Calculated properties

We ran DFT-PBE on Cd4HgS5 (space group Cm) and found that its calculated largest eigenvalue gap in the neighborhood of the Fermi level is 0.519 eV and its calculated E_gap (HOMO-LUMO) is 0.519 eV.